Calculated properties

compound	space group	case	method	remark	result
gas-phase silylation MoH2Cp2 + SiHCl3 → MoH(SiCl3)Cp2 + H2	-	-	ωB97X-D3(BJ)	-	activation entropy at 298 K and 1 bar (from separated reactants, singlet path) -159.3 J/(mol K); zero-point contribution to the activation enthalpy (from separated reactants, singlet path) -8.0 kJ/mol
the aqueous cleavage of the In-N bond of InCl2(H2O)-NHIn(OH)2(H2O) (a cluster model of InN) by HF with H3O⁺	-	3 further explicit waters, etchant at 1 mol/L, its parts already together, a path on which the metal first binds the new group	r2SCAN-D4/SMD//B3LYP-D4	this method missed its lab check; a structure keeps a stray imaginary mode; includes the metal's uptake of water; the metal may hold too few waters; forms with a further bridge, which can be much lower, were left out	Gibbs energy of the product complex relative to the separated reactants (25 °C) -142.0 kJ/mol
β-Ga2O3	C2/m	vacancy of Ga next to interstitial H, on the Ga site with 4 O neighbours at a mean 1.84 Å, net spin 2 μB at charge 0 and 1 μB at charge -1, in a metastable form at charge 0	DD-r2SCAN + one-dimensional multiphonon theory with HSE06 coupling	one charge is never the lowest (negative U); the spin is unsure; the carrier changes its orbital on the way; the host also self-traps holes; from an extrapolated curve; near or past the s-wave limit, so it only shows fast capture; such values missed their lab check badly, and real capture can be far faster	direct multiphonon capture cross-section at 300 K (hole capture at charge -1) 1.9e-14 cm²
rutile GeO2	P42/mnm	As on Ge's site next to Si on Ge's site, charge 0, spin 1/2, about C2v symmetry, nucleus: O with 2 Ge at 1.86 to 1.88 Å and 1 As at 1.95 Å, 1.95 Å from the atom with the most spin, mean of 2 alike	HSE06	this charge is never the stable one	principal ¹⁷O hyperfine value (smallest in size) -104 MHz; principal ¹⁷O hyperfine value (middle in size) -105 MHz; principal ¹⁷O hyperfine value (largest in size) -138 MHz; core-polarization part of the isotropic ¹⁷O hyperfine coupling 7.22 MHz
amorphous SiO2 with 1.4 free OH per nm²	-	recoil ejection of Si(OH) from the surface, kick along the outward normal to the group Si(OH) as a whole, which has 3 Si-O bonds to the surface and whose Si lies 1.05 Å below the highest atom, 1.45 nm² cell at 0 K, one trajectory after a recoil of 20.29 eV, the departing fragment being the kicked atoms with any ligands that hung on them, less any that have broken away	r2SCAN molecular dynamics	a learned potential made the glass	rise of the departing fragment (at 90.88 fs) 3.51 Å; rise of the departing fragment (at 126.61 fs) 4.00 Å
titanium diboride	P6/mmm, #191	C trapped at a vacancy of Ti, C in 3-fold B coordination, displaced host B, vacancy-formation cost included, C sourced from CH<sub>4</sub> → H<sub>2</sub> release, removed Ti to elemental Ti	PBEsol on rescaled r2SCAN geometries	not checked against measurements	solution energy (without zero-point energy) 8.99 eV; solution energy (with zero-point energy from r2SCAN) 8.45 eV
ruthenium monosilicide	Pm-3m, #221	Ir diffusion by exchange with a vacancy, occupying the Si lattice site, associated with a missing Si atom	r²SCAN	not checked against measurements; an upper bound; activation energies built on it missed their lab check	migration barrier (in all three dimensions) 1.99 eV; top of the highest hop in which the guest moves (above the lowest guest-vacancy pair) 1.70 eV
fcc Cu Σ7(321)[-111] symmetric tilt GB with Co solute	-	on Cu sites, solute coverage 4.18 atoms/nm²	LDA + Landauer transport	the same calculation in r2SCAN missed its lab check on pure metals' clean boundaries; the solute hardly binds there; the solute's site lies off the boundary plane; the functionals differ widely on the added resistance; what a magnetic solute adds depends strongly on the functional; may not be converged	specific resistance of one spin channel alone (spin up) 0.476 fΩ m²; specific resistance of one spin channel alone (spin down) 1.74 fΩ m²
B diffusion along the Σ19 (116)[1-10] symmetric tilt grain boundary in bcc Mo	-	-	RPBE	the same calculation in r2SCAN missed its lab check	energy of the substitutional B above the most stable state of B there 0.59 eV; energy of the interstitial B above the most stable state of B there 0.00 eV
reaction AlI3* → AlI2* + I* on Al-terminated θ-CuAl2(001) precovered with 2.2 acac per nm²	-	1.83 nm² cell, acac: acetylacetonate	optB88-vdW//rev-vdW-DF2	the same calculation in rev-vdW-DF2 missed its lab check on clean surfaces' barriers; the layer has a lower arrangement that the search missed; the surface itself rearranges; the layer rearranges into a higher form than its reference, and a lower one may exist; the clean surface's cell may differ in width; the clean surface's value is doubtful	energy of the transition state less that on the clean surface, both relative to the gas 0.81 eV
amorphous ZrO2 on amorphous SiO2	-	Zr atom (bonded to 7 O at 1.96 to 2.46 Å; 2.7 Å from the defect's centre; 0.9 Å into the amorphous ZrO2 from the interface) at an O vacancy (charge +2; 2.8 Å into the amorphous ZrO2 from the interface) in a stack	r2SCAN ΔSCF on HSE06 geometries	atoms' shifts narrowly missed their lab check; one small model of the interface; includes a wider rearrangement of the stack; atoms move off their sites	core-level Zr 3d binding-energy shift (relative to the same atom without the defect) 0.80 eV
hydroxylated hexagonal La<sub>2</sub>O<sub>3</sub>(0001) with a surface OH concentration of 10.0 × 10¹⁴ cm⁻²	-	surface O atom (bonded to 5 La; 3.3 Å below the adsorbate-free surface's top heavy atom; one of 2 alike) beside reacted H2S (split into SH (on La) and H (on O)), adsorption density 0.83 nm⁻²	r2SCAN ΔSCF on r2SCAN+rVV10 geometries	its lab check passed, but had no case like this; one of several forms of this termination; the surface is metastable, as it has a lower form; the substrate's O line converged slowly; other products may be lower; a little less sure, as it converged slowly	core-level O 1s binding-energy shift (relative to the substrate's own line) -0.21 eV; final-state (screening) part of the O 1s shift (relative to the substrate's own line) -0.11 eV
a-InGaZnO (In:Ga:Zn = 2:1:2)	-	no defects, quench #5	LAK ΔSCF on r2SCAN geometries	such values missed their lab check; a learned potential made the glass	change in the mean binding-energy difference O 1s less In 3d (relative to crystalline In2O3) 0.08 eV; change in the mean binding-energy difference O 1s less Ga 2p (relative to crystalline β-Ga2O3) -0.35 eV; change in the mean binding-energy difference O 1s less Zn 2p (relative to crystalline ZnO) -0.39 eV
(2×1)-reconstructed Ge(100) surface with one Ge–OH and one Ge–H per dimer, all Ge–OH on the same side of the row	-	surface O atom (bonded to 2 H and Ge; donating an H bond to Br, donating an H bond to O; level with the adsorbate-free surface's top heavy atom) beside reacted HBr (split into Br (with no bond to the surface) and H (on O)), adsorption density 0.78 nm⁻²	r2SCAN ΔSCF on r2SCAN+rVV10 geometries	its lab check passed, but had no case like this; other products may be lower	core-level O 1s binding energy (from the vacuum level of the adsorbate-free surface, calibrated to one measured line) 538.07 eV
bare monoclinic ZrO2(-111)	-	reaction Zr(CH3COO)3* + CH3COOH(g) → Zr(CH3COO)4* + H* (on O) at a top Zr atom (originally bonded to 6 O), 1.33 nm² cell	rev-vdW-DF2//r2SCAN+rVV10	not checked against measurements; a state may be metastable	reaction energy of the ligand's uptake -0.26 eV
clean wz-ZnO(10-10) surface	-	Si atom (in C4H12NSi; bonded to 2 H and N, and to O of the surface) of the adsorbed product of the step SiH2(NEt2)2 → SiH2(NEt2)* + NEt2*, adsorption density 0.75 nm⁻²	HSE06 ΔSCF on r2SCAN+rVV10 geometries	not checked against measurements; the product may have lower forms	core-level Si 2p3/2 binding-energy shift (relative to Si bonded to 2 H and 2 N in gaseous SiH2(NEt2)2) 0.84 eV
amorphous In-Zn oxide (In:Zn = 2:1)	-	Zn atom (bonded to 4 O at 1.93 to 2.05 Å), defect-free, quenched sample 4	HSE06 on r2SCAN geometries	such values missed their lab check; a learned potential made the glass	quadrupole coupling C_Q of ⁶⁷Zn 21.4 MHz
shorted metal-ferroelectric-metal structure of Pca2_1 HfO<sub>2</sub>(001) with W(110) as top and bottom electrodes	-	8 cation planes thick, bcc W strained to fit the film, abrupt single-domain model, polarization counted from cubic fluorite, with 1/2 H added for each outermost cation at its top interface, polarized away from the top interface	r2SCAN+rVV10	not checked against measurements	out-of-plane electric field in the film (negative if it opposes the polarization) 1.8 MV/cm
Si dangling bond with C, C, N back bonds plus an extra Br, near the interface of nitrided SiO<sub>2</sub> and 4H-SiC(11-20)	-	depth 0.7 Å in 4H-SiC, interface 2	r²SCAN	one site in one model; the site was built around H, so may be tight; a lower structure may be missing; not checked against measurements	binding energy (positive if bound) relative to a free Br atom (charge 0 before and after) 2.91 eV; binding energy (positive if bound) relative to a free Br atom (Fermi level at the VBM of 4H-SiC) 1.98 eV; binding energy (positive if bound) relative to a free Br atom (Fermi level at mid-gap of 4H-SiC) 2.91 eV; binding energy (positive if bound) relative to a free Br atom (Fermi level at the CBM of 4H-SiC) 2.68 eV
gas-phase dissociative ionization e⁻ + Nb(NMe2)5 → Nb(NMe2)4 + NMe2⁺ (rearranged) + 2 e⁻	-	-	r2SCAN-D4//ωB97X-D3(BJ)	not checked against measurements	thermochemical threshold energy at 0 K 8.12 eV
Ir(111)-(2×2) with 0.25 ML of O in fcc sites	-	Cl atom (in Cl4Nb; bonded to Nb, and to Ir of the surface; Cl-Nb 2.52 Å, Cl-surface Ir 2.42 Å; one of 2 alike) of reacted NbCl5 (split into Cl4Nb (on Ir and O) and Cl (on Ir)), adsorption density 0.98 nm⁻²	RPBE ΔSCF on r2SCAN+rVV10 geometries	its lab check passed, but had no case like this; other products may be lower	core-level Cl 2p3/2 binding energy (from the Fermi level, calibrated to one measured line) 198.16 eV
Ge-site-doped SiGe (F-43m) with 3.7×10²⁰ Pb atoms per cm³ (1.56% of that sublattice)	-	ordered alloy, periodically repeated neutral dopants, lattice constants fixed at the undoped r2SCAN values	r²SCAN	not checked against measurements	mean linear lattice strain if the cell were freed 0.169 %; linear lattice strain per dopant density 4.60 Å³; computed change in the band gap from the dopants' lattice strain alone 0.008 eV
cadmium telluride	-	Hf substitutional on Cd (Hf<sub>Cd</sub>), optimal growth conditions for doping, Hf at -0.87 eV and Cd at 0 eV on a chemical-potential scale where the pure elements are 0	r2SCAN+rVV10 with HSE06 band edges + a polaron self-interaction correction	not checked against measurements	formation energy with Fermi level at valence band top (charge +1) 0.81 eV
polar Pca2₁ phase of ZrO<sub>2</sub> with 12.5 cat.% Ti	-	(001) layer under equibiaxial strain of -2%, one Zr<sub>28</sub>Ti<sub>4</sub>O<sub>64</sub> special quasi-random cell, domain-wall-free switching with interchange of spacer and polar sublayers	PBEsol	the same calculation in r2SCAN+rVV10 missed its lab check; real films switch at far lower fields	intrinsic coercive field from the path's steepest slope (forward) 11.6 MV/cm; intrinsic coercive field from the path's steepest slope (backward) 11.2 MV/cm